Computed values

| compound | space group | case | method | A(¹³C) principal value (smallest in magnitude) [MHz] | principal ¹³C hyperfine coupling constant of intermediate magnitude [MHz] | principal ¹³C hyperfine coupling constant of largest magnitude [MHz] | part of the ¹³C hyperfine constant a_iso due to core-electron spin polarization [MHz] |
|---|---|---|---|---|---|---|---|
| 4H-SiC | P63mc | Mg on Si's site next to interstitial C, 4H polytype, charge +1, spin 1/2, on the quasi-cubic site of Si, about Cs symmetry, nucleus: C with 1 C at 1.52 Å and 3 Si at 1.91 to 1.95 Å, 1.52 Å from the atom with the most spin | hybrid DFT (HSE06) | -9.46 | -11.2 | 11.3 | -5.36 |
| diamond (carbon) | - | Si–vacancy defect pair (Si(C)–V(C)), charge -1, spin 1/2, about C2h symmetry, nucleus: C with 4 C at 1.54 to 1.56 Å, 1.54 Å from the atom with the most spin, mean of 4 alike | hybrid DFT (HSE06) | -5.00 | -6.46 | -6.88 | 0.36 |